MnTa2NbS8 (Pmm2); r2SCAN+rVV10; plasma frequency ω_p: 1.74 eV; v_F,rms: 2.29 ×10⁵ m/s; ρλ: 40.7 ×10⁻¹⁶ Ω m²; lowest Drude plasma frequency: 0.35 eV; maximum plasma frequency: 2.48 eV; figure of merit ρλ along the optimal transport axis: 20.0 ×10⁻¹⁶ Ω m²